Simulation summary

With HSE06 hybrid DFT, we obtain for PbBiTe$_4$ (P-3m1) a calculated smallest direct gap of 0.80 eV.
With HSE06 hybrid DFT, we obtain for Cu$_2$GaBS$_4$ (I-4) a calculated smallest direct gap of 3.08 eV.
Calculations on KNa5(O2)3 (Amm2) with r2SCAN meta-GGA yield a calculated smallest direct gap of 2.91 eV.
With HSE06 hybrid DFT, we obtain for Ge$_4$Se$_3$S (R3m) a calculated smallest direct gap of 0.72 eV.